{"compound": "TiVGe2Si2", "space_group": "F222", "method": "PBE", "unit-cell parameter a [Å]": 4.828, "unit cell dimension b [Å]": 8.345, "cell length c [Å]": 8.600, "crystal density [g/cc]": 5.756, "mean nearest-neighbour distance [Å]": 2.556, "distance from silicon to the closest atom in its first coordination shell [Å]": 2.549}